First-principles data

| compound | symmetry | case | theory | mean outward shift of the defect site's first shell of neighbours [Å] | largest shift of a host atom [Å] |
|---|---|---|---|---|---|
| CsCl-type NpAs | Pm-3m | V_Np[0] center, 32-atom supercell | DFT-PBEsol | 0.038 | 0.209 |
| Pd6Au5Al | Immm | V_Au[0] center (site 2 of 3), 24-atom supercell | DFT-r2SCAN | -0.029 | 0.046 |